With r²SCAN+rVV10//rev-vdW-DF2, we obtain for SiBr/C49-TiSi2(021) (Si-terminated, a < c < b) (remark: the same calculation in rev-vdW-DF2 missed its lab check) an E_f [SiH4(g)/HBr(g)/H2(g) reference] of -1.63 eV.
Calculations on the BF2 adsorbate on Mo(111) with r²SCAN+rVV10//rev-vdW-DF2 (remark: the same calculation in rev-vdW-DF2 missed its lab check) yield an E_f [HF(g)/BH3(g)/H2(g) reference] of -3.97 eV.
With RPBE//rev-vdW-DF2, we obtain for SiN(C(CH3)(NCH3))(CH3) adsorbed on Ru(0001) (remark: the same calculation in rev-vdW-DF2 missed its lab check) an energy of formation from CH4(g), NH3(g), SiH4(g) and H2(g) of 4.43 eV.
With DFT-HSE06, we obtain for the fluorine-on-oxygen substitutional defect in amorphous indium-gallium-zinc oxide (In:Ga:Zn molar ratio of 3:1:2) (where the host O had bonds of 1.80 Å to Ga and 2.07 and 2.24 Å to In, Fermi level at the bottom of the conduction band, with respect to 1/2 F2 and 1/2 O2) (remark: a learned potential made the glass; not checked against measurements; one site in one model; the ion has left its site, so it's more like an interstitial near a neutral vacancy) an energy of formation for charge state -1 of 0.17 eV.